| compound | symmetry | case | functional | result |
|---|---|---|---|---|
| CaMg2Cu2 | I4/mmm | neutral Cu interstitial, 25-atom cell | r2SCAN | displacement d_max of the most displaced host atom 0.613 angstrom |
| LaKO2 | P6_3/mmc, No. 194 | neutral missing oxygen atom, 32-atom supercell, referenced to the pure elements | PBEsol | formation enthalpy 6.5 eV |